Simulation summary

At the PBEsol level, Tl2Y2S3O [Pm] (biaxially strained by -2% in the (001) plane) shows an electron effective mass m* of 0.63 m0. According to LDA, ZrSnSe4 [P-4m2] (at 3 GPa) has an electronic density of states near the Fermi level (within about 0.2 eV) of 0.191 states/eV per atom. At the PBE level, RhCo [Imma] shows a net magnetic moment μ of 0.99 μB/atom. According to SevenNet-0 (machine-learned potential), MnVAs2Br2 [Pm] (remark: doubtful: it relaxed to a cell whose proportions differ from the given one's by over 8%) has a wavenumber of the lowest-lying optical phonon at the Brillouin zone centre (negative if imaginary) of 45.27 cm^-1.